YScO$_{3}$ (P3m1, #156) by PBE (remark: doubtful: it includes the strain energy of another functional's geometry) => E$_{f}$ -3.54 eV per atom
LiMgSn (P63/mmc) by PBEsol => density of states within about 0.2 eV of the Fermi energy 0.421 states/eV per atom
HfTiN2 (P4/mmm) by PBE => density of states within about 0.2 eV of the Fermi energy 0.404 states/eV per atom, average v$_{F}$ 7.418 10⁵ m/s
Pb$_{2}$Zr$_{2}$SSe$_{5}$ (Amm2, #38), in the unit cell of Ba$_{2}$Zr$_{2}$SSe$_{5}$ by PBE (remark: doubtful: the gap is so narrow that the bands may be crossed or inverted) => computed smallest direct gap 0.081 eV
HgPSe$_{3}$ (C2/m, #12) by PBE+D3(BJ) => min. Se–1NN distance 2.198 Å, longest Se bond length in the first coordination shell 2.212 Å
Hf2NbO6 (P-3m1), -0.75% uniaxial strain along [1-100] by PBEsol => lattice parameter a 3.508 Å, c 8.731 Å, crystal density 9.694 g/cm3, mean nearest-neighbor separation 2.151 Å, min. Nb–1NN distance 2.146 Å, longest Nb bond length in the first coordination shell 2.158 Å
Ni8CO (P4/mmm), +3% uniaxial strain along [001] by PBEsol => magnetic moment per atom 0.25 Bohr magnetons per atom
WS$_{2}$ (P6$_{3}$/mmc, #194), +1.5% biaxial strain parallel to (0001) by HSE06 => computed bandgap 1.40 eV; vs expt.: unstrained WS2 (P63/mmc): band gap = 1.4 eV (bulk, indirect)
InSbSe2Te (R3m), +1% biaxial strain in the (0001) plane by GW (G0W0 from PBE) (remark: doubtful: the step to a band edge, which was taken from another method's bands, may not hold here) => computed bandgap 0.37 eV
Ba$_{2}$ZrSnO$_{6}$ (Fm$\bar{3}$m, #225), +2% biaxial strain parallel to (001) by rigid-ion Morse (force field) => cell volume per atom 14.8 Å³/atom
VMoN$_{2}$ (P$\bar{3}$m1, #164) by PBEsol => density of states within about 0.2 eV of the Fermi energy 0.467 states/eV per atom, average v$_{F}$ 4.948 10⁵ m/s
tetragonal BiOCl by SevenNet-0 (machine-learned potential) => E$_{f}$ -1.33 eV per atom; vs expt.: formation enthalpy = -1.268 eV/atom (298.15 K)